Computed values

Compound  Method  Remark  Transition-state energy relative to the adsorbed reactant [eV]
elementary step CH3N* + * → CH3* + N* on Ru(10-11)  RPBE//rev-vdW-DF2  -  1.80
elementary step CH2C(O)CHC(C)O* + * → CHC(O)CHC(C)O* + H* on Rh(211)  r2SCAN+rVV10//rev-vdW-DF2  the same calculation in rev-vdW-DF2 missed its lab check; the slab's lower magnetic state isn't used  0.85